Ag2InGaO4 (P-3m1) by Boltzmann equation in r2SCAN → off-diagonal fraction κOD/κL at room temperature (BTE, r2SCAN) 2.20 %, κL anisotropy (max/min) at room temperature from the r²SCAN phonon BTE 1.56, κ_lat along the lowest-conductivity axis (T = 300 K, BTE, r²SCAN) 11.43 W m⁻¹ K⁻¹, average relative linewidth ⟨Γ/ω⟩ at room temperature from the r2SCAN phonon Boltzmann equation 2.30 %, average κL at room temperature (BTE, r2SCAN) 13.56 W m⁻¹ K⁻¹, average lattice thermal conductivity at room temperature for a grain size of 50 nm (r2SCAN) 6.8 W m⁻¹ K⁻¹
GeAsP (Pbam) by HSE06 hybrid DFT → atomic volume 24.2 Å3/atom
niobium molybdenum boride (Nb2MoB6) (R-3m) by r2SCAN meta-GGA → atomic volume 9.1 Å3/atom
aluminum selenide (Al5Se8) (F-43m) by r2SCAN+rVV10 → E_f -0.89 eV atom⁻¹
cesium molybdenum bromide (CsMoBr4) (R3m) by r2SCAN meta-GGA → atomic volume 36.0 Å3/atom
potassium molybdenum fluoride (KMoF7) (R3) by r2SCAN+rVV10 → shear modulus 11 GPa, Young's modulus (Y) 28 GPa
thallium tin bromide (Tl2SnBr6) (Fm-3m) by r2SCAN meta-GGA → mass density 5.69 g/cm^3, E_hull (compound itself excluded from the hull) 9 meV/atom, cohesive energy of the solid 2.60 eV atom⁻¹
AsCdHgI (Pna2_1) by r2SCAN+rVV10 → shear modulus 8 GPa, Young's modulus (Y) 20 GPa